| Formula | Space group | System | Method | Remark | Result |
|---|---|---|---|---|---|
| TiTaNi2Si2 | Amm2 | - | r²SCAN | - | near-Fermi-level density of states (DOS, window half-width ≈ 0.2 eV) 0.557 states/eV per atom |
| Ba2CuZnGe2 | P-6m2 | on the lattice of Ba2CuZnSn2 | LDA+SOC | - | near-Fermi-level density of states (DOS, window half-width ≈ 0.2 eV) 0.696 states/eV per atom |
| ScRhAu2 | P4/mmm | - | AM05 | - | near-Fermi-level density of states (DOS, window half-width ≈ 0.2 eV) 0.169 states/eV per atom; Voigt–Reuss–Hill shear modulus 71.99 GPa; Young's modulus (Voigt–Reuss–Hill average) 190.3 GPa; elastic stiffness constant C11 251.3 GPa; elastic stiffness constant C12 137.2 GPa; elastic stiffness constant C13 144.8 GPa |
| CaPdAg | Imma | - | optPBE-vdW | - | near-Fermi-level density of states (DOS, window half-width ≈ 0.2 eV) 0.335 states/eV per atom |
| TiCoCuAl | Pmm2 | - | HSE12 | - | near-Fermi-level density of states (DOS, window half-width ≈ 0.2 eV) 0.477 states/eV per atom; ⟨vF⟩ 4.789 10⁵ m/s |
| Heusler InLaAg2 | - | - | HSE | - | near-Fermi-level density of states (DOS, window half-width ≈ 0.2 eV) 0.301 states/eV per atom; ⟨vF⟩ 7.322 10⁵ m/s |
| Hf3Te2 | I4/mmm | - | r2SCAN+rVV10 | - | near-Fermi-level density of states (DOS, window half-width ≈ 0.2 eV) 0.432 states/eV per atom |
| VGeAs | I4mm | - | TM | doubtful: the cell isn't fully relaxed | near-Fermi-level density of states (DOS, window half-width ≈ 0.2 eV) 0.538 states/eV per atom; ⟨vF⟩ 3.431 10⁵ m/s |
| TiNbZn | Imm2 | - | GGA-PBEsol | - | near-Fermi-level density of states (DOS, window half-width ≈ 0.2 eV) 0.673 states/eV per atom; ⟨vF⟩ 3.623 10⁵ m/s; Voigt–Reuss–Hill shear modulus 68.00 GPa; Young's modulus (Voigt–Reuss–Hill average) 176.1 GPa; directionally averaged bare plasma frequency 4.042 eV; direction-averaged ρλ 12.45 10⁻¹⁶ Ω m² |
| CuAg | P6/mmm | using the CuIn cell parameters | WC | - | near-Fermi-level density of states (DOS, window half-width ≈ 0.2 eV) 0.324 states/eV per atom |
| Ti3Zn2Ga | Cmmm | - | WC | - | near-Fermi-level density of states (DOS, window half-width ≈ 0.2 eV) 0.938 states/eV per atom |
| Mo8Pd | I4/mmm | on the lattice of Nb8Pd | r2SCAN+SOC | - | near-Fermi-level density of states (DOS, window half-width ≈ 0.2 eV) 0.971 states/eV per atom |
| YNiB2 | Amm2 | at 6 GPa | DFT-LDA | - | near-Fermi-level density of states (DOS, window half-width ≈ 0.2 eV) 0.698 states/eV per atom; ⟨vF⟩ 2.573 10⁵ m/s |
| Ta2Nb2CN | Imm2 | - | optB88-vdW | - | near-Fermi-level density of states (DOS, window half-width ≈ 0.2 eV) 0.789 states/eV per atom |
| CaLaIn4 | Imm2 | - | HSE | - | near-Fermi-level density of states (DOS, window half-width ≈ 0.2 eV) 0.439 states/eV per atom; Voigt–Reuss–Hill shear modulus 26.55 GPa; Young's modulus (Voigt–Reuss–Hill average) 67.47 GPa; isotropic Poisson ratio (VRH) 0.271; polycrystalline longitudinal sound velocity 3.658 km/s; transverse sound velocity vt of the polycrystalline aggregate 2.051 km/s |
| CaMg3Zn | I4mm | - | AM05 | - | near-Fermi-level density of states (DOS, window half-width ≈ 0.2 eV) 0.607 states/eV per atom |
| Zr6PdIn | Pm-3 | - | HSE12 | - | near-Fermi-level density of states (DOS, window half-width ≈ 0.2 eV) 0.727 states/eV per atom; Voigt–Reuss–Hill shear modulus 45.47 GPa; Young's modulus (Voigt–Reuss–Hill average) 120.1 GPa; elastic stiffness constant C11 205.2 GPa; elastic stiffness constant C12 64.30 GPa; elastic stiffness constant C44 33.68 GPa |
| IrO2 | P42/mnm | +3% uniaxial strain along [001], other dimensions held | LAK | - | near-Fermi-level density of states (DOS, window half-width ≈ 0.2 eV) 0.539 states/eV per atom; energy relative to the unstrained structure 17.50 meV/atom; stress along the uniaxial loading direction (positive for tension) 17.36 GPa |
| hexagonal ZrO | - | uniaxially strained by +1.6% along [1-100], zero transverse strain | LAK | - | near-Fermi-level density of states (DOS, window half-width ≈ 0.2 eV) 0.026 states/eV per atom; energy relative to the unstrained structure 3.194 meV/atom; stress along the uniaxial loading direction (positive for tension) 5.315 GPa |
| Na2Rh | Fm-3m | at 4 GPa | TASK | doubtful: the run may have ended in a false, metastable or unconverged electronic or spin state | near-Fermi-level density of states (DOS, window half-width ≈ 0.2 eV) 1.381 states/eV per atom; ⟨vF⟩ 1.739 10⁵ m/s; spin polarisation of the electronic states near the Fermi level -50.97 %; max. atomic spin moment ms 0.287 Bohr magnetons |
| Ti6CuPd | Pm-3 | - | r²SCAN | - | near-Fermi-level density of states (DOS, window half-width ≈ 0.2 eV) 1.217 states/eV per atom |
| W2Ni | Cmmm | - | AM05 | - | near-Fermi-level density of states (DOS, window half-width ≈ 0.2 eV) 0.729 states/eV per atom |
| MAX-phase Nb2GaC | - | (10-10) biaxial strain, ε = +0.8% | r2SCAN+D3(BJ)-ATM | - | near-Fermi-level density of states (DOS, window half-width ≈ 0.2 eV) 0.417 states/eV per atom; energy relative to the unstrained structure 2.002 meV/atom; ⟨σ∥⟩ (tension positive) 2.816 GPa |
| GdTeSe2O | P4/nmm | using the LaTeSe2O cell parameters | r²SCAN | - | near-Fermi-level density of states (DOS, window half-width ≈ 0.2 eV) 0.145 states/eV per atom; spin polarisation of the electronic states near the Fermi level 0.03 %; max. atomic spin moment ms 6.880 Bohr magnetons |